Calculated properties

We ran PBEsol on r2SCAN geometries on an excess Ti atom in non-crystalline TiN (largest interstitial voids as initial sites, relaxed, arithmetic mean over sites) (remark: the same calculation in r2SCAN missed its lab check; a learned potential made the glass; single hops understate the barrier to diffusion) and found that its minimum single-hop barrier is 1.75 eV and its dissolution energy at the saddle point of the lowest-barrier hop, relative to bulk Ti is 0.45 eV.
When an excess W atom in non-crystalline W$_{39}$Si$_{23}$N$_{38}$ (largest interstitial voids as initial sites, relaxed, arithmetic mean over sites) is calculated with RPBE on r2SCAN geometries (remark: the same calculation in r2SCAN missed its lab check; a learned potential made the glass; the glass settled further at some sites; other atoms move most in some hops; single hops understate the barrier to diffusion), the minimum single-hop barrier is 1.83 eV and the dissolution energy at the saddle point of the lowest-barrier hop, relative to bulk W is 2.42 eV.
When an excess Ta atom in non-crystalline TiSi (largest interstitial voids as initial sites, relaxed, arithmetic mean over sites) is calculated with PBEsol on r2SCAN geometries (remark: the same calculation in r2SCAN missed its lab check; a learned potential made the glass; single hops understate the barrier to diffusion), the minimum single-hop barrier is 1.32 eV and the dissolution energy at the saddle point of the lowest-barrier hop, relative to bulk Ta is 1.27 eV.
We ran r²SCAN on an excess Mg atom in non-crystalline Ta$_{50}$N$_{32}$O$_{18}$ (largest interstitial voids as initial sites, relaxed, arithmetic mean over sites) (remark: this method missed its lab check; a learned potential made the glass; some hops don't start from their lowest state; a lower path may be missing; the glass settled further at some sites; single hops understate the barrier to diffusion) and found that its minimum single-hop barrier is 1.43 eV and its dissolution energy at the saddle point of the lowest-barrier hop, relative to bulk Mg is 0.09 eV.
We ran r²SCAN on an excess W atom in non-crystalline Ru$_{72}$B$_{28}$ (largest interstitial voids as initial sites, relaxed, arithmetic mean over sites) (remark: this method missed its lab check; a learned potential made the glass; single hops understate the barrier to diffusion) and found that its minimum single-hop barrier is 1.89 eV.
When an extra Ti atom in amorphous TiSi (relaxed from the largest voids, mean over sites) is calculated with RPBE on r2SCAN geometries (remark: the same calculation in r2SCAN missed its lab check; a learned potential made the glass; single hops understate the barrier to diffusion), the minimum single-hop barrier is 1.25 eV and the dissolution energy at the saddle point of the lowest-barrier hop, relative to bulk Ti is 1.09 eV.
When an excess Cu atom in non-crystalline Ru$_{50}$Zr$_{50}$ (largest interstitial voids as initial sites, relaxed, arithmetic mean over sites) is calculated with PBEsol on r2SCAN geometries (remark: the same calculation in r2SCAN missed its lab check; a learned potential made the glass; single hops understate the barrier to diffusion), the minimum single-hop barrier is 0.66 eV.
When an excess Ru atom in non-crystalline Mo$_2$C (largest interstitial voids as initial sites, relaxed, arithmetic mean over sites) is calculated with r²SCAN (remark: this method missed its lab check; a learned potential made the glass; single hops understate the barrier to diffusion), the minimum single-hop barrier is 2.19 eV and the dissolution energy at the saddle point of the lowest-barrier hop, relative to bulk Ru is 3.08 eV.
We ran r²SCAN on an extra Zn atom in amorphous Ta4N5 (relaxed from the largest voids, mean over sites) (remark: this method missed its lab check; a learned potential made the glass; the glass settled further at some sites; single hops understate the barrier to diffusion) and found that its minimum single-hop barrier is 1.10 eV and its dissolution energy at the saddle point of the lowest-barrier hop, relative to bulk Zn is 2.20 eV.
When an excess Al atom in non-crystalline Ni$_{60}$Nb$_{40}$ (largest interstitial voids as initial sites, relaxed, arithmetic mean over sites) is calculated with PBEsol on r2SCAN geometries (remark: the same calculation in r2SCAN missed its lab check; a learned potential made the glass; single hops understate the barrier to diffusion), the minimum single-hop barrier is 1.60 eV.
We ran PBEsol on r2SCAN geometries on an excess Au atom in non-crystalline Ti$_{42}$Si$_8$N$_{50}$ (largest interstitial voids as initial sites, relaxed, arithmetic mean over sites) (remark: the same calculation in r2SCAN missed its lab check; a learned potential made the glass; the glass settled further at some sites; single hops understate the barrier to diffusion) and found that its minimum single-hop barrier is 1.87 eV and its dissolution energy at the saddle point of the lowest-barrier hop, relative to bulk Au is 2.25 eV.
When an excess Al atom in non-crystalline Ru$_{50}$Ti$_{50}$ (largest interstitial voids as initial sites, relaxed, arithmetic mean over sites) is calculated with RPBE on r2SCAN geometries (remark: the same calculation in r2SCAN missed its lab check; a learned potential made the glass; other atoms move most in some hops; some hops don't start from their lowest state; the glass settled further at some sites; single hops understate the barrier to diffusion), the minimum single-hop barrier is 1.32 eV.
When an excess Pt atom in non-crystalline TiN (largest interstitial voids as initial sites, relaxed, arithmetic mean over sites) is calculated with RPBE on r2SCAN geometries (remark: the same calculation in r2SCAN missed its lab check; a learned potential made the glass; other atoms move most in some hops; the glass settled further at some sites; single hops understate the barrier to diffusion), the minimum single-hop barrier is 1.57 eV and the dissolution energy at the saddle point of the lowest-barrier hop, relative to bulk Pt is 2.16 eV.
We ran PBEsol on r2SCAN geometries on an excess Bi atom in non-crystalline Ti$_{42}$C$_{17}$N$_{41}$ (largest interstitial voids as initial sites, relaxed, arithmetic mean over sites) (remark: the same calculation in r2SCAN missed its lab check; a learned potential made the glass; the glass settled further at some sites; single hops understate the barrier to diffusion) and found that its minimum single-hop barrier is 1.90 eV and its dissolution energy at the saddle point of the lowest-barrier hop, relative to bulk Bi is 3.00 eV.
When an extra Al atom in amorphous Ta2N (relaxed from the largest voids, mean over sites) is calculated with RPBE on r2SCAN geometries (remark: the same calculation in r2SCAN missed its lab check; a learned potential made the glass; a lower path may be missing; other atoms move most in some hops; the glass settled further at some sites; single hops understate the barrier to diffusion), the minimum single-hop barrier is 1.80 eV and the dissolution energy at the saddle point of the lowest-barrier hop, relative to bulk Al is 1.90 eV.
We ran RPBE on r2SCAN geometries on an excess Al atom in non-crystalline Ru$_{72}$B$_{28}$ (largest interstitial voids as initial sites, relaxed, arithmetic mean over sites) (remark: the same calculation in r2SCAN missed its lab check; a learned potential made the glass; other atoms move most in some hops; single hops understate the barrier to diffusion) and found that its minimum single-hop barrier is 1.88 eV.
When an excess Ru atom in non-crystalline Ru$_{70}$Ta$_{30}$ (largest interstitial voids as initial sites, relaxed, arithmetic mean over sites) is calculated with r²SCAN (remark: this method missed its lab check; a learned potential made the glass; other atoms move most in some hops; single hops understate the barrier to diffusion), the minimum single-hop barrier is 1.75 eV.
When an extra Al atom in amorphous Ni50Zr50 (relaxed from the largest voids, mean over sites) is calculated with RPBE on r2SCAN geometries (remark: the same calculation in r2SCAN missed its lab check; a learned potential made the glass; single hops understate the barrier to diffusion), the minimum single-hop barrier is 0.93 eV.
We ran RPBE on r2SCAN geometries on an excess Rh atom in non-crystalline Ta$_{50}$N$_{32}$O$_{18}$ (largest interstitial voids as initial sites, relaxed, arithmetic mean over sites) (remark: the same calculation in r2SCAN missed its lab check; a learned potential made the glass; the glass settled further at some sites; other atoms move most in some hops; single hops understate the barrier to diffusion) and found that its minimum single-hop barrier is 1.77 eV and its dissolution energy at the saddle point of the lowest-barrier hop, relative to bulk Rh is 1.84 eV.
When an excess Mo atom in non-crystalline TiN (largest interstitial voids as initial sites, relaxed, arithmetic mean over sites) is calculated with PBEsol on r2SCAN geometries (remark: the same calculation in r2SCAN missed its lab check; a learned potential made the glass; the glass settled further at some sites; single hops understate the barrier to diffusion), the minimum single-hop barrier is 2.10 eV and the dissolution energy at the saddle point of the lowest-barrier hop, relative to bulk Mo is 2.62 eV.
When an excess Zr atom in non-crystalline Ta$_4$N$_5$ (largest interstitial voids as initial sites, relaxed, arithmetic mean over sites) is calculated with RPBE on r2SCAN geometries (remark: the same calculation in r2SCAN missed its lab check; a learned potential made the glass; other atoms move most in some hops; the glass settled further at some sites; some hops end in hardly any well; single hops understate the barrier to diffusion), the minimum single-hop barrier is 1.80 eV and the dissolution energy at the saddle point of the lowest-barrier hop, relative to bulk Zr is 0.82 eV.
We ran RPBE on r2SCAN geometries on an extra Rh atom in amorphous Ta50C25N25 (relaxed from the largest voids, mean over sites) (remark: the same calculation in r2SCAN missed its lab check; a learned potential made the glass; the glass settled further at some sites; single hops understate the barrier to diffusion) and found that its minimum single-hop barrier is 1.51 eV and its dissolution energy at the saddle point of the lowest-barrier hop, relative to bulk Rh is 1.59 eV.
We ran PBEsol on r2SCAN geometries on an excess In atom in non-crystalline WN (largest interstitial voids as initial sites, relaxed, arithmetic mean over sites) (remark: the same calculation in r2SCAN missed its lab check; a learned potential made the glass; the glass settled further at some sites; other atoms move most in some hops; single hops understate the barrier to diffusion) and found that its minimum single-hop barrier is 2.14 eV and its dissolution energy at the saddle point of the lowest-barrier hop, relative to bulk In is 3.72 eV.
We ran PBEsol on r2SCAN geometries on an excess Sb atom in non-crystalline Ti$_{42}$C$_{17}$N$_{41}$ (largest interstitial voids as initial sites, relaxed, arithmetic mean over sites) (remark: the same calculation in r2SCAN missed its lab check; a learned potential made the glass; some hops end in hardly any well; single hops understate the barrier to diffusion) and found that its minimum single-hop barrier is 1.69 eV and its dissolution energy at the saddle point of the lowest-barrier hop, relative to bulk Sb is 2.79 eV.